Calculated properties

a ferroelectric o-phase (Pca21) Hf<sub>0.5</sub>Zr<sub>0.5</sub>O<sub>2</sub> (001) layer between two grounded B-terminated ZrB<sub>2</sub> (0001) contacts (8 cation planes thick, ordered alloy, AlB2-type ZrB2 strained to fit the film, abrupt single-domain model, polarization counted from cubic fluorite, planes counted from the interface that the polarization points away from) was studied in r²SCAN+rVV10 (remark: not checked against measurements), where its avg. cation Bader charge, cation plane no. 7 equals 2.67 e and its avg. cation Bader charge, cation plane no. 8 equals 2.47 e.
Within ωB97M-V//ωB97X-D3(BJ), the gas-phase dissociative ionization e⁻ + PCl2(OiPr) → PCl(OiPr)⁺ + Cl + 2 e⁻ (remark: not checked against measurements) is found to have a thermodynamic threshold energy at 0 K of 10.76 eV.
Within ωB97X-D3(BJ), the homogeneous gas reaction WF<sub>5</sub> + H → WF<sub>4</sub> + HF (abstraction by H) is found to have a length of the reacting W–F bond in the first reactant of 1.84 Å, a W-F Mayer BO (reacting bond, reactant 1) of 1.07 and a net charge on the W atom in reactant 1 by Hirshfeld partitioning of 0.94 e.
the H-transfer step CH<sub>3</sub>CH<sub>2</sub>OH(ad) + hfac(ad) → CH<sub>3</sub>CH<sub>2</sub>O(ad) + hfacH(ad) on the (111) facet of Cu (Hhfac: hexafluoroacetylacetone (enol), hfac: hexafluoroacetylacetonate) was studied in harmonic transition-state theory on optB88-vdW//rev-vdW-DF2 (remark: the same calculation in rev-vdW-DF2 missed its lab check on barriers), where its common logarithm of the rate constant of the back reaction in s⁻¹ per site, at 300 °C and unit coverages equals 10.3.
vacancy-compensated Gd-doped HfO<sub>2</sub> (monoclinic, P21/c) with 6.25% Gd on cation sites and 1.56% vacancies on O sites (+3% biaxial strain relative to the polar phase's (001) plane, lowest-energy orientation for this phase, one Hf<sub>30</sub>Gd<sub>2</sub>O<sub>63</sub> SQS cell) was studied in DFT (r2SCAN) (remark: not checked against measurements), where its mean static relative permittivity at constant strain equals 18.1, its clamped out-of-plane static permittivity, with the long and twofold axes both in the film plane equals 19.6, its tr(ε<sub>∞</sub>)/3 equals 4.47, its ε<sub>min</sub>^S (static, smallest principal value) equals 15.7, its second-largest principal static permittivity at constant strain equals 18.8 and its greatest principal value of the static relative permittivity tensor at zero strain change equals 19.8.
The reaction Ru(chd)(CO)3 → Ru(chd)(CO)2* + CO (neutral ligand's displacement; chd = 1,3-cyclohexadiene) on hydroxylated HfO<sub>2</sub> (monoclinic) (-111), 2.3 terminal + 2.3 bridging OH/nm^2 (lateral cell area of 1.31 nm²) was studied in r²SCAN+rVV10, where its Bader net atomic charge on the reacting O atom, transition state equals -1.33 e, its Bader net atomic charge on the reacting Ru atom, transition state equals 0.86 e and its Bader net atomic charge on the reacting C atom, transition state equals 0.98 e.
Bis(tert-butylimido)bis(dimethylamido)molybdenum adsorbed on a full inhibitor layer of butylphosphonic acid (bound by BuPO3H2 + OH* → PC4H10O3* + H2O; 5.4 per nm²) on amorphous Al2O3 with 7.2 OH per nm² (1.11 nm² cell) was studied in transition-state theory on HSE06-D3(BJ)//r²SCAN+rVV10 (remark: not checked against measurements; crowded by its periodic images; one patch of a glass that a learned potential made; the reference layer relaxed to a lower form; the slab has a lower form; with estimated vibrations), where its log10(k<sub>des</sub>/s⁻¹) for molecular desorption at 150 °C equals 11.5.
An O atom (bonded to 3 In and 1 Zn; 3.32 Å from the defect) at interstitial H (charge +1; as a hydroxyl; nearest metals Zn at 2.2 Å, Ga at 2.5 Å, In at 2.7 Å, In at 2.7 Å and In at 2.7 Å) in amorphous indium gallium zinc oxide with an atomic ratio of In:Ga:Zn = 5:1:3 was studied in DFT (r2SCAN) (remark: not checked against measurements; a learned potential made the glass; the structure isn't a minimum in HSE06; without the cell's charged background, about 0.2 eV higher per unit of positive charge; with the core hole its sign may differ), where its initial-state O 1s core-level shift (CLS) from the mean O binding energy in the defect-free film equals 0.20 eV and its initial-state chemical shift of the O 1s XPS binding energy from the same atom's defect-free value equals 0.22 eV.
A Ga atom (neighbours O at 1.81, 1.87, 1.90 and 1.93 Å; nearest metal Zn at 2.94 Å; 3.75 Å from the defect) at an O vacancy (charge +2; the missing O was bonded to 1 In and 2 Ga; nearest metals In at 2.0 Å, Ga at 2.7 Å, Ga at 3.0 Å, Ga at 3.2 Å and Ga at 3.7 Å) in amorphous InGaZnO4 of low density (4.75 g/cm³) was studied in LAK on r²SCAN geometries (remark: such values missed their lab check; a learned potential made the glass; includes a lasting rearrangement of the glass), where its NQCC C_Q for Ga-71 equals 30.9 MHz and its EFG tensor asymmetry equals 0.61.
The reaction BCl* → B* + Cl* (decomposition of an adsorbed fragment; the group's Cl moves to a surface Si atom that is bonded to its site) bridging neighbouring atoms of two dimers in one row (Si and Si) on otherwise clean Si(001)-2×1 (2.36 nm² cell) was studied in transition-state theory on rev-vdW-DF2//r²SCAN+rVV10 (remark: r2SCAN+rVV10 missed its lab check on barriers; a state with two lone dangling bonds may have a lower, spin-polarized form; the surface rearranged as it relaxed), where its log10 of the rate constant in s⁻¹ at 400 °C equals 4.8, its log10 of the rate constant in s⁻¹ at 600 °C equals 6.6, its log10 of the rate constant in s⁻¹ at 800 °C equals 7.8 and its log10 of the rate constant in s⁻¹ at 1000 °C equals 8.6.
the gas-phase dissociative ionization e⁻ + Hf(MeCp)Me(OMe) → Hf(MeCp)Me⁺ + OCH3 + 2 e⁻ was studied in r²SCAN-D4//ωB97X-D3(BJ) (remark: not checked against measurements), where its thermodynamic threshold energy at 0 K equals 11.00 eV.
gaseous GeCl3(OtBu) (name: (tert-butoxy)trichlorogermane) was studied in ωB97X-D3(BJ), where its shortest center-to-ligand Ge-Cl distance equals 2.109 Å, its longest Ge–Cl distance from the central atom to a ligand equals 2.122 Å, its interatomic distance d(Ge-O) equals 1.731 Å, its narrowest Cl–Ge–Cl angle equals 107 °, its largest ∠Cl–Ge–Cl equals 109 ° and its smallest angle subtended at germanium by its chlorine and oxygen neighbours equals 106 °.
Within LAK on r²SCAN geometries, a Zn atom (neighbours O at 1.83, 1.91 and 2.20 Å; H at 1.65 Å; nearest metal Ga at 2.74 Å; 1.65 Å from the defect) at an O vacancy holding one H (charge +1; as H on metal; the missing O was bonded to 1 In and 3 Zn; nearest metals Zn at 1.8 Å, In at 2.1 Å, Zn at 2.3 Å, Zn at 2.5 Å and Zn at 3.6 Å) in amorphous indium gallium zinc oxide with an atomic ratio of In:Ga:Zn = 1:1:2 (remark: such values missed their lab check; a learned potential made the glass) is found to have an electric quadrupole interaction constant C_Q(⁶⁷Zn) of 33.7 MHz and an EFG tensor asymmetry of 0.76.
an isolated pair of neutral S and Tl atoms (lowest electronic state found, classical scattering by the repulsive part of the potential, by centre-of-mass energy) was studied in scalar-relativistic MP2 (remark: not checked against measurements), where its transport cross-section σ<sub>tr</sub> at E = 100 eV equals 4.33 Å², its transport cross-section σ<sub>tr</sub> at E = 300 eV equals 2.70 Å² and its transport cross-section σ<sub>tr</sub> at E = 1000 eV equals 1.47 Å².
Within PBEsol + defect scattering theory, the point defect F<sub>i</sub> in titanium monosilicide (Pnma) (remark: not checked against measurements; only the initial slope, as a whole at.% may add far less) is found to have a direction-averaged residual resistivity per atomic percent in the dilute limit of 39.2 μΩ cm per at.%.
Within HSE06-D3(BJ)//r²SCAN+rVV10, the ligand transfer F* + BCl3 → Cl* + BFCl2, which hands Cl to a top Al atom (originally bonded to 5 F) on five-coordinate site of α-AlF<sub>3</sub>(01-12) (A = 1.92 nm² per surface cell) (remark: r2SCAN+rVV10 missed its lab check on barriers; a lower path may exist; the saddle may be that of another motion) is found to have an E<sub>a</sub> from the adsorbed state of 0.50 eV, a saddle-point energy relative to the separated reactants of -0.48 eV and a reverse barrier from the adsorbed products of -0.01 eV.
Within r²SCAN-D4//ωB97X-D3(BJ), the gas-phase ion-pair formation e⁻ + SiH(OH)3 → Si(OH)3⁺ + H⁻ + e⁻ (remark: not checked against measurements) is found to have a thermodynamic threshold energy at 0 K of 10.06 eV.
the reaction SiO* → O* + Si* on Si-terminated C54-TiSi2(111) was studied in rev-vdW-DF2 (remark: this method missed its lab check), where its activation barrier relative to the adsorbed reactant equals 0.32 eV and its apparent activation barrier, referenced to the gas-phase reactant equals -1.96 eV.
Within r²SCAN+rVV10, the etch step (*O)SiF3 + HF(g) + HF(g) → *OH + HF(g) + SiF4(g) (HF breaking the last Si-O back bond, with a second HF as the proton's relay; once the site has reacted with 2 HF) on α-cristobalite SiO2(101) with 4.9 F per nm² (1.63 nm² cell) (remark: a lower adsorbed state, with the proton already passed, may exist) is found to have a ZPE(TS) − ZPE(adsorbed reactant) of -0.10 eV and a ZPE correction to the coadsorption energy of both molecules before reaction of 0.18 eV.
Within optB88-vdW on rev-vdW-DF2 geometries, an ordered monolayer of the thiol C12H10S (R-SH → RS* + ½ H2, R = biphenyl-4-yl) on Au(111) (clean surface) (2-molecule cell, 3.92 molecules/nm²) (remark: not checked against measurements; noisy by about 0.05 eV; without the herringbone reconstruction) is found to have a Φ<sub>bare</sub> of 5.51 eV.
substitutional Cl on the O site in amorphous In-Zn-O (In:Zn = 1:2) (at the oxygen site bound to zinc at 1.96 and 2.03 Å and to indium at 2.06 and 2.46 Å prior to defect formation) was studied in DD-PBE0 (remark: a learned potential made the glass; not checked against measurements; one site in one model; a lower form of another sort isn't counted), where its ΔE for filling V_O with ½Cl<sub>2</sub> (q = 0 → +1, E<sub>F</sub> = E<sub>CBM</sub>, negative if favorable) equals -1.04 eV and its ΔE for filling V_O with ½Cl<sub>2</sub> (q = +2 → +1, E<sub>F</sub> = E<sub>CBM</sub>, negative if favorable) equals -3.58 eV.
Within rev-vdW-DF2, SiH<sub>2</sub>SiH<sub>2</sub>/CoSi<sub>2</sub>(110) with mixed Co/Si termination is found to have a Bader charge on the adsorbate (net) of -0.04 e, a Δφ on adsorption at 1.21 nm² per adsorbate of -0.25 eV and a top harmonic vibrational frequency of the adsorbed species of 2108 cm⁻¹.
An O atom (bonded to 1 In, 1 Ga and 2 Zn; 3.47 Å from the defect) at interstitial H (charge -1; as a hydroxyl; nearest metals Zn at 2.3 Å, Zn at 2.3 Å, Zn at 2.5 Å, In at 2.7 Å and In at 3.1 Å) in amorphous indium gallium zinc oxide with an atomic ratio of In:Ga:Zn = 4:2:3 was studied in HSE06 on r²SCAN geometries (remark: such values missed their lab check; a learned potential made the glass; it may ionize in a larger cell; metals trap two of the electrons, and in HSE06 such forms are almost never as stable as charge +1), where its ¹⁷O QCC (C_Q) equals -2.86 MHz.
Within r²SCAN+rVV10, one Bi atom on free-standing monolayer 1H-WSe2 with two neighbouring Se vacancies in the upper face (where it lands from below) (remark: this method missed its lab check) is found to have a signed height from the midplane of the layer, positive above of -4.88 Å.
substitutional Cu on Si sites at the MoSi<sub>2</sub>(110)/TiN(111) interface (tetragonal MoSi<sub>2</sub>, Ti-terminated TiN) (area per solute 0.71 nm², supercell with 4:9 surface cells, rotation angle 0.1°, in-plane strains in TiN of 0.9% and 0.6%) was studied in RPBE (remark: the same calculation in r2SCAN missed its lab check; an idealized interface, with no sites tried inside the TiN; the conductor would break within itself first), where its Rice-Wang strengthening energy per solute atom (positive = strengthening, negative = embrittling), solute remaining on the TiN surface equals 0.08 eV.
Within r²SCAN+rVV10, the reaction Si-O + HF → Si-F + H-O of one molecule with one Si-O bond in non-crystalline MgSiO<sub>3</sub> (at one 1.65 Å bond chosen for a low-energy saddle point, where the Si under attack has 4 O neighbours and the leaving O has 1 Si and 2 Mg, its other bonds lying at 93° and 113° to this one) (remark: a learned potential made the glass) is found to have a calculated supercell bandgap at the Γ point prior to insertion of the molecule of 4.46 eV.
La<sub>3</sub>Ru<sub>8</sub>B<sub>6</sub> (Fmmm) (crystal structure from r²SCAN, cell edges a, b, c in order of increasing length) was studied in LAK, where its ρλ along the a axis at constant λ equals 11.5 ×10⁻¹⁶ Ω m², its ρλ along the b axis at constant λ equals 20.1 ×10⁻¹⁶ Ω m², its ρλ along the c axis at constant λ equals 19.7 ×10⁻¹⁶ Ω m² and its resistivity scaling figure of merit ρλ (constant-λ approximation, from orientation-averaged σ) equals 16.0 ×10⁻¹⁶ Ω m².
a pair of neutral Sb and Ta atoms in vacuum (lowest electronic state found, relative to the separated-atom limit) was studied in scalar-relativistic PBE0 (remark: not checked against measurements; lacks spin-orbit coupling, which matters here), where its potential energy of interaction with the atoms 1.1 Å apart equals 186.3 eV, its potential energy of interaction with the atoms 1.2 Å apart equals 122.7 eV, its potential energy of interaction with the atoms 1.3 Å apart equals 81.16 eV, its potential energy of interaction with the atoms 1.4 Å apart equals 53.50 eV, its potential energy of interaction with the atoms 1.5 Å apart equals 35.28 eV and its potential energy of interaction with the atoms 1.6 Å apart equals 23.07 eV.
wurtzite AlN with Be on 16.7% of the cation sites and Zr on 16.7% of the cation sites (stress-free, one quasi-random Al32Be8Zr8N48 cell) was studied in r²SCAN+rVV10, where its density ρ equals 3.780 g/cm3, its effective frequency of polar phonons polarized perpendicular to c equals 563 cm⁻¹ and its ω<sub>eff</sub>,∥ of the polar phonons (∥ c) equals 450 cm⁻¹.
Within transition-state theory on r²SCAN+rVV10, HfCl4 adsorbed on a full inhibitor layer of butanal (bound by butanal → C4H7O* + ½ H2; 6.1 per nm²) on bare (0001) face of cobalt (1.47 nm² slab cell, gas phase at 10 Pa) (remark: not checked against measurements; with estimated vibrations) is found to have a common logarithm of the fraction of sites occupied by the intact molecule at equilibrium at 250 °C, disregarding reactions of -10.0.
Within DFT (PBEsol), NiAl(110)/α-quartz SiO<sub>2</sub>(0001) CSL heterointerface (O-terminated SiO<sub>2</sub>) with interstitial N (area per solute 1.74 nm², supercell with 15:8 surface cells, rotation angle 30°, in-plane strains in SiO<sub>2</sub> of 2.9% and 0.8%) (remark: not checked against measurements; an idealized interface, with no sites tried inside the SiO2; the partner has distorted) is found to have a minimum segregation energy over all sites, referenced to an interstitial site in bulk NiAl (negative = attractive) of -2.57 eV.
The reaction Sc(acac)* + 2 F* → Sc vacancy + ScF2(acac)(g) at a top Sc atom (originally bonded to 6 F) on ScF3(100) at its sixfold site (1.62 nm² cell) was studied in HSE06-D3(BJ)//r²SCAN+rVV10 (remark: not checked against measurements; includes a rearrangement of the surface; the vacancy's form may be peculiar to r2SCAN+rVV10), where its E<sub>des</sub>(etch product) equals 5.07 eV.